the reaction Cu(dmap)2* → Cu(CH3N(CH3)CH2CH(CH2)O)(dmap)* + H* on Al-terminated θ-CuAl2(001), dmap: 1-dimethylamino-2-propoxide; rev-vdW-DF2 (remark: this method puts whole depositions too far uphill; a bond is so stretched that an adsorbate may be little more than its pieces); reaction energy with each species adsorbed separately 0.37 eV
reaction Ru(dmpd)* + H* → Ru* + Hdmpd* on Ru(0001), Hdmpd: 2,4-dimethyl-1,3-pentadiene, dmpd: 2,4-dimethylpentadienyl; optB88-vdW//rev-vdW-DF2 (remark: this method puts whole depositions too far uphill); reaction energy with each species adsorbed separately 0.20 eV